{"formula": "La3Y4Ag", "sg": "P4/mmm", "xc": "DFT-r2SCAN", "minimum Y–Ag interatomic distance [Å]": 3.16, "minimum La–Y interatomic distance [Å]": 3.65}
{"formula": "Sr₂IrSbN", "sg": "P4/mmm", "xc": "r²SCAN+rVV10", "average Bader charge of Sr [e]": 1.42, "average Bader charge of Ir [e]": -0.19, "average Bader charge of Sb [e]": -1.36, "average Bader charge of N [e]": -1.29}
{"formula": "Ti2FeNi", "sg": "P4/mmm", "xc": "DFT-r2SCAN", "real part of the dielectric constant at a wavelength of 633 nm": 3.9, "imaginary permittivity ε″ at 633 nm": 20}
{"formula": "YbBO3", "sg": "R-3c", "xc": "DFT-r2SCAN", "minimum B–O interatomic distance [Å]": 1.38, "minimum Yb–O interatomic distance [Å]": 2.25}
{"formula": "In3CrCl6", "sg": "R-3c", "xc": "r²SCAN+U+rVV10", "electron effective mass in the ab plane [m_e]": 3.8, "c-axis electron effective mass [m_e]": 2.8}
{"formula": "Au10In3", "sg": "P63/m", "xc": "DFT-r2SCAN", "real part of the dielectric constant at a wavelength of 633 nm": -12, "imaginary permittivity ε″ at 633 nm": 8.3}
{"formula": "Ba₂Pt₄AuAs₃", "sg": "P4̄m2", "xc": "DFT-r2SCAN", "average QTAIM atomic volume of Ba [Å³]": 23.5, "average QTAIM atomic volume of Pt [Å³]": 22.5, "average QTAIM atomic volume of Au [Å³]": 20.8, "average QTAIM atomic volume of As [Å³]": 18.7}
{"formula": "AcRh(BO₃)₂", "sg": "R3̄", "xc": "DFT-r2SCAN", "electron effective mass in the ab plane [m_e]": 1.8, "c-axis electron effective mass [m_e]": 2.8}
{"formula": "Ca₂Rh", "sg": "C2/m", "xc": "DFT-r2SCAN", "main component Vzz of the EFG tensor at Rh [×10²¹ V/m²]": 2.80, "Rh quadrupolar asymmetry parameter ηQ": 0.22}
{"formula": "ScHf₃Ru₄", "sg": "Pmmm", "xc": "DFT-r2SCAN", "interband ε2 at 0.5 eV": 16, "interband ε2 at 0.75 eV": 11, "interband ε2 at 1 eV": 6.8, "interband ε2 at 1.25 eV": 12, "interband ε2 at 1.5 eV": 22, "interband ε2 at 2 eV": 23}
{"formula": "Cu5Sn2S7", "sg": "C2", "xc": "DFT-r2SCAN", "occupation n_3d per Cu atom": 9.7, "copper 3d band centre (filled states only, Fermi level at zero) [eV]": -2.10, "occupation n_5s per Sn atom": 1.3, "tin 5s band centre (filled states only, Fermi level at zero) [eV]": -8.80, "occupation n_5p per Sn atom": 1.9, "occupation n_3p per S atom": 4.8}
{"formula": "Y₂CuSn", "sg": "Amm2", "xc": "DFT-r2SCAN", "elastic modulus c44 [GPa]": 38.3, "elastic modulus c55 [GPa]": 49.0, "elastic modulus c66 [GPa]": 61.6}
{"formula": "Ca₅Pt₂Ge", "sg": "I4/mcm", "xc": "DFT-r2SCAN", "(ρλ)_max (worst transport axis) [×10⁻¹⁶ Ω m²]": 41.9}
{"formula": "Co₄Zn₉", "sg": "I4̄3m", "xc": "DFT-r2SCAN", "computed electronic band gap [eV]": 0.00}
{"formula": "C₁₁H₁₁BrN₂O₂", "sg": "P2₁", "xc": "r²SCAN+rVV10 shifted to the HSE06 gap", "E_onset (direct absorption, α = 1/μm) [eV]": 5.08, "computed excess of the optical onset over the energy gap [eV]": 0.07, "E_onset (direct absorption, α = 10/μm) [eV]": 5.15, "direct absorption coefficient at 589 nm [per μm]": 0.00, "ideal PCE at 0.5 μm absorber thickness (direct transitions only) [%]": 0.0}
{"formula": "SrPb₂USe₆", "sg": "R3", "xc": "r²SCAN+rVV10", "main component Vzz of the EFG tensor at Sr [×10²¹ V/m²]": 1.95, "Sr quadrupolar asymmetry parameter ηQ": 0.00, "Sr quadrupolar coupling constant CQ (absolute value) [MHz]": 14.3, "highest-frequency Sr NQR line [MHz]": 2.39}
{"formula": "AgZn₂Ga₈", "sg": "C2/m", "xc": "DFT-r2SCAN", "main component Vzz of the EFG tensor at Ag [×10²¹ V/m²]": 1.66, "Ag quadrupolar asymmetry parameter ηQ": 0.60, "main component Vzz of the EFG tensor at Zn [×10²¹ V/m²]": 4.35, "Zn quadrupolar asymmetry parameter ηQ": 0.73, "Zn quadrupolar coupling constant CQ (absolute value) [MHz]": 12.8, "highest-frequency Zn NQR line [MHz]": 3.55}
{"formula": "CaAg₂HfF₈", "sg": "Pmmm", "xc": "DFT-r2SCAN", "elastic modulus c44 [GPa]": 18.0, "elastic modulus c55 [GPa]": 40.2, "elastic modulus c66 [GPa]": 17.8}
{"formula": "BaY2Si6", "sg": "P6/mmm", "xc": "DFT-r2SCAN", "average Bader charge of Ba [e]": 1.06, "average Bader charge of Y [e]": 1.66, "average Bader charge of Si [e]": -0.73}
{"formula": "C16H13N3S", "sg": "P-1", "xc": "r²SCAN+rVV10", "elastic modulus c45 [GPa]": 0.5, "elastic modulus c46 [GPa]": -2.0, "elastic modulus c56 [GPa]": -0.6}
{"formula": "YZrAs", "sg": "P4/nmm", "xc": "DFT-r2SCAN", "density of electronic states at εF [per eV per atom]": 0.53}
{"formula": "SrAgF₆", "sg": "P1̄", "xc": "r²SCAN shifted to the HSE06 gap", "refractive index n (λ → ∞)": 2.02, "electronic part of the relative permittivity (εel)": 4.10, "refractive index at 589 nm": 2.37, "Δn(λ → ∞)": 0.319, "refractive-index anisotropy at 589 nm": 0.736, "E_onset (direct absorption, α = 1/μm) [eV]": 2.19}
{"formula": "thortveitite-type manganese pyrovanadate", "xc": "r²SCAN+U", "saturation magnetization [T]": 0.83}
{"formula": "LaTiAsO", "sg": "P4/nmm", "xc": "DFT-r2SCAN", "formation energy per atom [eV per atom]": -2.25}